Calculated properties

Task: estimate the DFT (r2SCAN) result for an O atom (bonded to 3 In; 2.65 Å from the defect) at an O vacancy holding two H (charge 0; as two H on metals; the missing O was bonded to 3 In and 1 Ga; nearest metals In at 2.1 Å, Ga at 2.2 Å, In at 2.3 Å, In at 2.4 Å and In at 3.3 Å) in In-Ga-O in the amorphous phase (In:Ga at. ratio 3:1) (remark: such values missed their lab check; a learned potential made the glass).
Answer: quadrupole coupling C_Q of ¹⁷O 4.82 MHz and field-gradient asymmetry η 0.68

Task: estimate the transition-state theory on r2SCAN+rVV10 result for the ligand transfer F* + AlCl3 → Cl* + AlFCl2, which hands Cl to the added Al atom (originally bonded to 5 F) on α-AlF<sub>3</sub>(01-12) plus one AlF<sub>3</sub> unit (1.92 nm² supercell) (remark: this method missed its lab check on barriers; a higher saddle may lie on the way; a lower path may exist; the barrier may be largely the molecule's release from another site; the products lie above the transition state).
Answer: log10 of the rate constant of crossing the barrier in s⁻¹ (from the adsorbed state, 150 °C) -9.7, log10 of the rate constant of crossing the barrier in s⁻¹ (from the adsorbed state, 250 °C) -5.2 and log10 of the rate constant of crossing the barrier in s⁻¹ (from the adsorbed state, 350 °C) -2.1